Compound  Symmetry  Method  Result
GaCuCl₄  P4̄2c  r2SCAN with spin–orbit coupling  spin splitting ΔEVB 0.00 meV; spin-splitting energy ΔE (CB) 0.00 meV
Ga₂PdLa₈  C2/m  r2SCAN meta-GGA  unscreened Drude plasma frequency ħω_p 2.11 eV; smallest principal Drude plasma energy ħω_p 1.78 eV; energy of the lowest plasmon mode 10.94 eV; −ε′/ε″ (633 nm) 0.33; total solar absorptance of an opaque surface 35 %; luminous transmittance of a 10 nm thick film 20 %
Pt₄RhMg₅  P4/mmm  r2SCAN meta-GGA  real part of the relative permittivity at 633 nm -14; optical dielectric constant (imaginary part, 633 nm) 16
Rh₂NiNb₂  C2/m  r2SCAN meta-GGA  width of the photon-energy range with hyperbolic dispersion 0.00 eV; mean imaginary dielectric constant ε₂ due to interband transitions at wavelengths of 800 to 2500 nm 59
AuPd₄La  Cmmm  r2SCAN meta-GGA  intraband plasma frequency 3.98 eV; √⟨v_F²⟩ 4.81 ×10⁵ m/s; ρ·λ 17.0 ×10⁻¹⁶ Ω m²; minimum plasma frequency 3.72 eV; plasma frequency along the direction where it is highest 4.33 eV; ρ0λ along the best axis 14.5 ×10⁻¹⁶ Ω m²
Ir₂Co  P3̄m1  r2SCAN meta-GGA  Co spin moment magnitude (with SOC) 1.99 μB; Ir spin moment magnitude (with SOC) 0.24 μB
PdFeZr₂  P4/mmm  r2SCAN meta-GGA  ΔHf -0.37 eV per atom
GdK₃P₂  Ibam  r2SCAN+rVV10  magnetization 0.40 T
ZrNi4P2  P42/mnm  r2SCAN meta-GGA  electric field gradient (EFG) Vzz at zirconium nuclei -3.78 ×10²¹ V/m²; asymmetry parameter η of the Zr EFG tensor 0.65; Zr quadrupolar coupling magnitude 16.1 MHz; highest ν_NQR(Zr) 4.50 MHz; electric field gradient (EFG) Vzz at nickel nuclei -2.17 ×10²¹ V/m²; asymmetry parameter η of the Ni EFG tensor 0.65
Ag₅F  Cm  r2SCAN meta-GGA  Im ε_inter at ħω = 3 eV 4.2; Im ε_inter at ħω = 5 eV 3.7
IrLaH₆  R3̄m  r2SCAN meta-GGA  spin-orbit-corrected cohesive energy E_coh 3.54 eV per atom
gadolinium scandate  Imma  r2SCAN meta-GGA  energy separation to the next valence band of the same spin 0.35 eV
CmTeI  Pmmn  HSE06 hybrid DFT  computed energy gap 2.28 eV
CuZrGe  I4/mmm  r2SCAN meta-GGA  volume per atom 16.3 A^3/atom
AmBi₂O₄I  P4/mmm  r2SCAN meta-GGA  occupation n_5f per Am atom 6.3; americium 5f band centre (filled states only, valence band top at zero) -0.51 eV; occupation n_2p per O atom 4.9; oxygen 2p band centre (filled states only, valence band top at zero) -4.07 eV; occupation n_5p per I atom 5.4; iodine 5p band centre (filled states only, valence band top at zero) -2.88 eV
Al₂Zn₃Ag₇  P1̄  r2SCAN meta-GGA  ΔHf 0.01 eV per atom
Mn₂NaK₃Cl₉  P3̄m1  r2SCAN+U+rVV10  Mn quadrupolar coupling magnitude 4.27 MHz; highest ν_NQR(Mn) 1.28 MHz
HgAg₂GeO₄  Fmm2  HSE06 with spin–orbit coupling  CBM effective mass 0.26 m₀
Ni₂BaSbAs  I4mm  r2SCAN meta-GGA  Ni quadrupolar coupling magnitude 3.43 MHz; highest ν_NQR(Ni) 1.74 MHz; electric field gradient (EFG) Vzz at antimony nuclei 4.53 ×10²¹ V/m²; asymmetry parameter η of the Sb EFG tensor 0.00; Sb quadrupolar coupling magnitude 59.5 MHz; highest ν_NQR(Sb) 17.8 MHz
C₄H₁₂Cl₄S₂Sn  P2₁/c  r2SCAN+rVV10  electric field gradient (EFG) Vzz at tin nuclei 2.31 ×10²¹ V/m²; asymmetry parameter η of the Sn EFG tensor 0.13; electric field gradient (EFG) Vzz at sulfur nuclei -16.0 ×10²¹ V/m²; asymmetry parameter η of the S EFG tensor 0.71; S quadrupolar coupling magnitude 26.9 MHz; highest ν_NQR(S) 14.5 MHz
MgHf  Pmmn  r2SCAN meta-GGA  mean Mg Bader volume 12.8 Å3; mean Hf Bader volume 30.8 Å3
CdBaAsF  P4/nmm  r2SCAN shifted to the HSE06 gap  n(0) 2.73; ε∞ 7.45; optical constant n at 589 nm 3.19; birefringence Δn at long wavelengths 0.183; optical anisotropy Δn (589 nm) 0.445; direct absorption edge (α = 1 μm⁻¹) 2.02 eV
InV₆Ge  Pm3̄  r2SCAN meta-GGA  V–V nearest-neighbor distance 2.38 angstrom; V–Ge nearest-neighbor distance 2.73 angstrom; V–In nearest-neighbor distance 2.77 angstrom
Pt₄La₂LiGe₃  P4̄m2  r2SCAN meta-GGA  reflectance at a wavelength of 450 nm 40 %; reflectance at a wavelength of 550 nm 40 %; reflectance at a wavelength of 633 nm 48 %; reflectance at a wavelength of 650 nm 47 %